Task: estimate the r2SCAN meta-GGA result for La₂SiO₃S₂ in I4/m, #87.
Answer: density 4.75 g/cm³, energy above competing phases 73 meV/atom and cohesive energy 6.35 eV/atom

Q: What does DFT (PBEsol) give for Sc₅Ta₆N₁₂ in R-3m, #166?
A: The density is 10.16 g/cm³, the energy above competing phases is 48 meV/atom and the states at Fermi level is 0.22 per eV per atom.

Q: What does r²SCAN+rVV10 give for LiCo₃Ga₄ in Im-3m, #229?
A: The density is 8.12 g/cm³, the energy above competing phases is 62 meV/atom, the cohesive energy is 3.78 eV/atom and the states at Fermi level is 0.35 per eV per atom.

In experiments on Rb2O (Fm-3m), the density is 4 g/cm³ and the cohesive energy is 2.569 eV per atom (cubic, 0 K).
Q: What does r²SCAN+rVV10 give for antifluorite Rb2O in Fm-3m?
A: The density is 4.14 g/cm³, the energy above competing phases is -153 meV/atom and the cohesive energy is 2.63 eV/atom.

Task: estimate the r²SCAN+rVV10 result for NaTi₅O₄ in P6₃mc, #186.
Answer: density 4.78 g/cm³, energy above competing phases 27 meV/atom, cohesive energy 6.02 eV/atom and states at Fermi level 0.21 per eV per atom

Q: What does r2SCAN meta-GGA give for RhCu₃H in P3m1, #156?
A: The density is 9.48 g/cm³, the energy above competing phases is 30 meV/atom, the cohesive energy is 3.88 eV/atom and the states at Fermi level is 0.35 per eV per atom.

Q: What does r2SCAN meta-GGA give for Si₂AsPCl₂ in P3, #143?
A: The density is 2.24 g/cm³, the energy above competing phases is 43 meV/atom and the cohesive energy is 3.68 eV/atom.

Q: What does r2SCAN meta-GGA give for TlScS₂ in P6₃/mmc, #194?
A: The density is 5.61 g/cm³, the energy above competing phases is -21 meV/atom and the cohesive energy is 4.59 eV/atom.

Q: What does r2SCAN meta-GGA give for Pb3Sc4O12 in R3?
A: The density is 7.01 g/cm³, the energy above competing phases is 31 meV/atom and the cohesive energy is 5.52 eV/atom.

Q: What does r2SCAN meta-GGA give for rock-salt LaO in Fm-3m?
A: The density is 7.54 g/cm³, the energy above competing phases is 13 meV/atom, the cohesive energy is 6.44 eV/atom and the states at Fermi level is 0.52 per eV per atom.

In experiments on SbBr3 (phase not stated), the density is 4.35 g/cm³ (298 K) and the cohesive energy is 2.25 eV per atom (heats of formation).
Q: What does r²SCAN+rVV10 give for β-SbBr₃?
A: The density is 4.52 g/cm³, the energy above competing phases is 13 meV/atom and the cohesive energy is 2.47 eV/atom.

Q: What does r²SCAN+rVV10 give for KZr₅N₅ in P4/nmm, #129?
A: The density is 4.81 g/cm³, the energy above competing phases is 193 meV/atom, the cohesive energy is 6.62 eV/atom and the states at Fermi level is 0.39 per eV per atom.

Task: estimate the r2SCAN meta-GGA result for NiPt₃Si in Pmma, #51.
Answer: density 15.38 g/cm³, energy above competing phases 100 meV/atom, cohesive energy 5.67 eV/atom and states at Fermi level 0.55 per eV per atom

Task: estimate the r2SCAN meta-GGA result for Ir₂PtSn₃ in P6₃/mcm, #193.
Answer: density 13.13 g/cm³, energy above competing phases -2 meV/atom, cohesive energy 5.34 eV/atom and states at Fermi level 0.38 per eV per atom

Q: What does r2SCAN meta-GGA give for cubic double perovskite Sr₂AlSbO₆?
A: The density is 5.94 g/cm³ and the cohesive energy is 5.46 eV/atom.

Task: estimate the r2SCAN meta-GGA result for Zr₂Tl₂N in P-3m1, #164.
Answer: density 10.40 g/cm³, cohesive energy 4.81 eV/atom and states at Fermi level 0.593 per eV per atom

Q: What does r²SCAN+rVV10 give for NbTeSI2 in P-1?
A: The density is 5.38 g/cm³, the energy above competing phases is 56 meV/atom and the cohesive energy is 3.68 eV/atom.

Q: What does DFT (PBEsol) give for LaCo₂Ge₂ in I4/mmm, #139?
A: The density is 8.07 g/cm³, the energy above competing phases is -43 meV/atom and the states at Fermi level is 0.75 per eV per atom.

Q: What does r2SCAN meta-GGA give for RhSiSe in P21/c?
A: The density is 6.77 g/cm³, the energy above competing phases is 28 meV/atom and the cohesive energy is 4.87 eV/atom.

Q: What does r2SCAN meta-GGA give for ZrBi2 in Pnma?
A: The density is 10.44 g/cm³, the energy above competing phases is 31 meV/atom and the states at Fermi level is 0.21 per eV per atom.

Measurements on BeF2 (amorphous) find a density of 1.986 g/cm³ (298 K). Measurements on BeF2 (cristobalite) find a cohesive energy of 4.94 eV per atom.
Q: What does r²SCAN+rVV10 give for BeF2 in P-1?
A: The density is 1.89 g/cm³, the energy above competing phases is 28 meV/atom and the cohesive energy is 5.38 eV/atom.

Q: What does r2SCAN meta-GGA give for CaHf₁₂PbGe₄C₆ in P-6, #174?
A: The density is 11.40 g/cm³, the energy above competing phases is 165 meV/atom, the cohesive energy is 6.70 eV/atom and the states at Fermi level is 0.36 per eV per atom.

Q: What does r²SCAN+rVV10 give for Bi₃O₄I in P4/mmm, #123?
A: The density is 8.97 g/cm³, the energy above competing phases is 8 meV/atom and the cohesive energy is 3.84 eV/atom.

Q: What does r2SCAN meta-GGA give for Li₂GdScNb₂₀O₃₂ in P1, #1?
A: The density is 5.92 g/cm³ and the energy above competing phases is 109 meV/atom.

Q: What does r2SCAN meta-GGA give for KCuHfSe3 in P21/m?
A: The density is 5.75 g/cm³, the energy above competing phases is -29 meV/atom and the cohesive energy is 4.42 eV/atom.

Task: estimate the r2SCAN meta-GGA result for Ti₄Au₂C₃ in P-3m1, #164.
Answer: density 9.02 g/cm³, cohesive energy 6.21 eV/atom and states at Fermi level 0.434 per eV per atom

Q: What does r²SCAN+rVV10 give for In₁₉P₁₄Te₇ in P31m, #157?
A: The density is 5.12 g/cm³, the energy above competing phases is 54 meV/atom, the cohesive energy is 3.26 eV/atom and the states at Fermi level is 0.13 per eV per atom.

Q: What does r2SCAN meta-GGA give for CsCa₃BiTi₃Ta₂O₁₆ in P-1, #2?
A: The density is 5.93 g/cm³, the energy above competing phases is 14 meV/atom and the cohesive energy is 6.35 eV/atom.

Q: What does r²SCAN+rVV10 give for Ca4Ge2S3 in P-3m1?
A: The density is 3.26 g/cm³, the energy above competing phases is 11 meV/atom and the cohesive energy is 4.75 eV/atom.

Q: What does r2SCAN meta-GGA give for MnNi₂ in C2/m, #12?
A: The density is 8.38 g/cm³, the energy above competing phases is 32 meV/atom, the cohesive energy is 4.38 eV/atom and the states at Fermi level is 0.57 per eV per atom.

Task: estimate the r²SCAN+rVV10 result for WTeSe in R3m.
Answer: density 9.38 g/cm³ and energy above competing phases 47 meV/atom

Q: What does r²SCAN+rVV10 give for LiAl₂AsS₂ in I-4m2, #119?
A: The density is 2.69 g/cm³, the energy above competing phases is 46 meV/atom and the cohesive energy is 4.19 eV/atom.